Calculated properties

| Crystal | Space group | System | Functional | Net spin on the atom (in its Voronoi cell) [electrons] | Net s spin on the atom (in its PAW sphere) [electrons] | Net p spin on the atom (in its PAW sphere) [electrons] | Net d spin on the atom (in its PAW sphere) [electrons] |
|---|---|---|---|---|---|---|---|
| diamond cubic Si | Fd-3m | vacancy of Si next to interstitial F, charge 0, spin 1/2, about Cs symmetry, nucleus: Si with 3 Si at 2.35 to 2.48 Å, 3.84 Å from the atom with the most spin, mean of 2 alike | HSE06 hybrid DFT | 0.020 | 0.003 | 0.003 | 0.002 |